## rhombohedral YbCaSbI (R3m, No. 160)
r2SCAN+rVV10 results
worst-axis ρ0λ: 415 ×10⁻¹⁶ Ω m²

## tetragonal PtMg₂SrGe (I4mm, No. 107)
r²SCAN results
B0: 63 GPa

## hexagonal SnPtZr (P6₃mc, No. 186)
HSE results
calculated band gap including spin-orbit coupling: 0.00 eV

## triclinic P₂Cl₁₃ (P1̄, No. 2)
r2SCAN+rVV10 results
cell volume per atom: 27.7 Å^3/atom

## orthorhombic BiInMg₃ (Cmcm, No. 63)
r2SCAN+rVV10 results
reflection dip wavelength λ_dip: 500 nm
dip reflectance: 66 %

## monoclinic TiUNa₂Se₄ (P2/m, No. 10)
HSE results
calculated lowest direct bandgap: 1.14 eV

## tetragonal Cd₄Ag₂Na (I4/mmm, No. 139)
r²SCAN results
worst-axis ρ0λ: 17.2 ×10⁻¹⁶ Ω m²

## tetragonal VTe₄ (P4/nbm, No. 125)
r2SCAN+rVV10 results
mean atoms-in-molecules (AIM) charge on V: 1.15 e
mean atoms-in-molecules (AIM) charge on Te: -0.29 e

## tetragonal Zn₄Y (I4/mmm, No. 139)
r²SCAN results
ε″ (interband, 0.5 eV): 86
ε″ (interband, 0.75 eV): 45
ε″ (interband, 1 eV): 35
ε″ (interband, 1.25 eV): 34
ε″ (interband, 1.5 eV): 38
ε″ (interband, 2 eV): 26

## tetragonal ZnIr₂Mg₂ (P4/mbm, No. 127)
r²SCAN results
μ_0M_s: 0.076 T
spin polarization P at the Fermi energy: -65 %

## NaCa2InCl8 (P2/m)
r2SCAN+rVV10 results
hull distance: 26 meV per atom
cohesive energy: 3.78 eV/atom
density ρ: 2.66 g cm⁻³

## orthorhombic MgRb₂CsCl₅ (Immm, No. 71)
r2SCAN with spin–orbit coupling results
VB spin splitting: 0.00 meV
coefficient α of the SOC-induced valence-band spin splitting: 0.00 eV Å
conduction-band spin splitting: 0.00 meV
k-linear conduction-band spin-splitting coefficient: 0.00 eV Å

## Tl3ScCr2Se6 (C2/m)
r²SCAN results
E_form: -0.94 eV/atom

## monoclinic Ag₅RbF₈ (C2/m, No. 12)
HSE results
size of the largest magnetic moment inside any silver atomic sphere: 0.37 μB
size of the largest magnetic moment inside any fluorine atomic sphere: 0.10 μB

## triclinic C₁₄H₁₄N₂O₄ (P1̄, No. 2)
HSE results
calculated band gap Eg: 4.30 eV

## orthorhombic AlBiGeO₅ (Pbam, No. 55)
r²SCAN results
shear elastic modulus: 92.1 GPa
elastic modulus: 236 GPa
Poisson ratio (ν): 0.28
density ρ: 7.19 g cm⁻³
bulk modulus of elasticity: 175 GPa
elastic anisotropy index Aᵁ: 0.14

## monoclinic Ir₅RhHf₆ (C2/m, No. 12)
r²SCAN results
E_form: -1.04 eV/atom

## monoclinic Fe(NH₃)₂C₂O₄ (C2/c, No. 15)
r2SCAN+U+rVV10 results
3d-projected electron count per Fe site in the occupied bands: 6.2
barycentre of the filled part of the Fe 3d band referenced to the valence band edge Ev: -3.21 eV
2p-projected electron count per C site in the occupied bands: 1.4
barycentre of the filled part of the C 2p band referenced to the valence band edge Ev: -6.98 eV
2p-projected electron count per O site in the occupied bands: 4.7
barycentre of the filled part of the O 2p band referenced to the valence band edge Ev: -5.00 eV

## orthorhombic lithium superoxide (Immm, No. 71)
r²SCAN results
ε″ (interband, 3 eV): 0.49
ε″ (interband, 5 eV): 3.4

## monoclinic LuSrLiS₃ (C2/m, No. 12)
r²SCAN results
conduction-band effective mass: 0.42 m0

## monoclinic Sn₃GaPd (C2/m, No. 12)
r²SCAN results
magnitude of the Ga quadrupole coupling constant: 41.9 MHz
highest Ga NQR frequency: 21.6 MHz

## rhombohedral InMgBi₂O₆ (R3, No. 146)
r²SCAN results
total magnetic moment per atom: 0.10 μB/atom

## rhombohedral Ni₂CrTi₃P₆O₂₄ (R3, No. 146)
r2SCAN+U results
Vzz at the Cr nucleus: 0.66 ×10²¹ V/m²
electric field gradient asymmetry η at the chromium nucleus: 0.00
magnitude of the Cr quadrupole coupling constant: 2.39 MHz
highest Cr NQR frequency: 1.19 MHz

## orthorhombic sodium yttrium borohydride (Cmcm, No. 63)
r2SCAN shifted to the HSE06 gap results
refractive index extrapolated to infinite wavelength: 1.57
high-frequency dielectric constant: 2.46
n(589 nm): 1.59
birefringence in the long-wavelength limit: 0.002
Δn at 589 nm: 0.002
Abbe no.: 42